Computed values

With r2SCAN+rVV10, we obtain for a surface Al atom (bonded to 5 O; 1.4 Å below the adsorbate-free surface's top heavy atom) beside intact adsorbed BCl3 on hydroxyl-terminated α-Al2O3(0001) at a bridging OH coverage of 15.3 nm⁻² (adsorbed at an areal density of 0.73/nm²) (remark: a bond of the surface opens) a shortest Al–O bond of 1.79 Å and a largest bonded Al–O distance of 1.89 Å.